[HSE06] tetragonal hafnium manganese arsenide HfMn2As2 [I4/mmm], +1% equibiaxial strain in (110) (remark: doubtful: the run may have ended in a false, metastable or unconverged electronic or spin state): volume = 14.5 Å³ per atom
[r2SCAN] YS [P63/mmc], started as wurtzite: density of states within about 0.2 eV of the Fermi level = 0.722 states/eV per atom, mean Fermi velocity = 4.595 10⁵ m/s, energy relative to the rocksalt structure = 254.0 meV/atom